Calculated properties

[r2SCAN] Cr2FeNi in Pmmm, orthorhombic: states at the Fermi level per eV per atom of its element (Cr 3d) = 0.38, states at the Fermi level per eV per atom of its element (Fe 3d) = 0.92, states at the Fermi level per eV per atom of its element (Ni 3d) = 0.40
[r2SCAN] ZrTiCu in P4/mmm: plasma frequency = 2.98 eV, rms Fermi velocity = 3.38 ×10⁵ m/s, resistivity times mean free path = 19.6 ×10⁻¹⁶ Ω m², lowest plasma frequency = 2.16 eV, highest plasma frequency = 3.31 eV, resistivity times mean free path along best axis = 15.7 ×10⁻¹⁶ Ω m²
[r2SCAN] V4Si2C in Pbam, orthorhombic: states at the Fermi level per eV per atom of its element (V 3d) = 0.90, states at the Fermi level per eV per atom of its element (Si 3p) = 0.094, states at the Fermi level per eV per atom of its element (C 2p) = 0.037
[r2SCAN] Y2RhGeSi in C2/m, monoclinic: mean Bader basin volume (Y) = 16.2 Å³, mean Bader basin volume (Rh) = 21.8 Å³, mean Bader basin volume (Ge) = 28.2 Å³, mean Bader basin volume (Si) = 17.7 Å³